## Cr3Ga [Pm-3n, No. 223], Cr-site vanadium, 1 out of 24
DFT (PBEsol) results
substitution energy: -0.35 eV

## YTaO4 [P21, No. 4], O-site H (H(O)) (site 2 of 4), 1 out of 16
DFT (PBEsol) results
remark: doubtful: it includes the strain energy of another functional's geometry
substitution energy: 5.28 eV

## InGa4YN6 [P3m1, No. 156], N-site C (C(N)) (site 3 of 6), 1 out of 18
DFT (PBEsol) results
substitution energy: 3.26 eV

## Pt [Fm-3m, No. 225], substitutional Au dopant (Au(Pt)), 1 out of 27
revPBE results
remark: doubtful: it includes the strain energy of another functional's geometry
substitution energy: 0.34 eV

## CoNi3Si8 [Cmmm, No. 65], Ni-site Au (Au(Ni)) (site 1 of 2), 1 out of 6
DFT (PBE) results
substitution energy: 2.40 eV

## GeSi2 [P1, No. 1], Ge-site As (As(Ge)) (next to 1 Ge and 3 Si), 1 out of 8
DFT (PBE) results
remark: doubtful: it includes the strain energy of another functional's geometry
substitution energy: 0.42 eV

## TiSSe, Sb substituting for S in a sheet, 1 in 12
DFT (PBEsol) results
substitution energy: 2.52 eV

## ordered In0.5Ga0.5As0.5Sb0.5 [Pmm2, No. 25], Ga-site Si (Si(Ga)), 1 out of 8
r2SCAN meta-GGA results
substitution energy: 1.33 eV

## YNi2B2C [I4/mmm, No. 139], Y-site La (La(Y)), 1 out of 5
PET-OMat-S (machine-learned potential) results
substitution energy: 0.62 eV

## La2AgCuSi2 [P-6m2, No. 187], Ag-site In (In(Ag)), 1 out of 4
DFT (PBEsol) results
substitution energy: -0.17 eV

## ordered W0.25Mo0.75Te2 [Pmm2, No. 25], Te-site I (I(Te)) (site 3 of 4), 1 out of 16
r2SCAN meta-GGA results
remark: doubtful: it includes the strain energy of another functional's geometry
substitution energy: 0.99 eV

## ordered Mg0.75Zn0.25O [P21/m, No. 11], O-site P (P(O)) (next to 3 Mg and 3 Zn), 1 out of 16
SevenNet-l3i5 (machine-learned potential) results
substitution energy: 5.48 eV